r2SCAN+rVV10 run on Si(100)-(2×1) with one OH and one H coadsorbed on each dimer in a non-alternating arrangement along the row, Si atom (in Cl2Si; bonded to 2 Cl, and to O and Si of the surface) of reacted SiCl2 (turned into Cl2HOSi (with OH from the slab, on Si)), coverage 0.85 per nm² (remark: the surface is metastable, as it has a lower form; other products may be lower) finished: shortest bond length Si-Cl = 2.06 Å, longest bond length Si-Cl = 2.08 Å, bond length Si-O (to the surface) = 1.62 Å, bond length Si-Si (to the surface) = 2.34 Å, height above the adsorbate-free surface's top heavy atom = 0.5 Å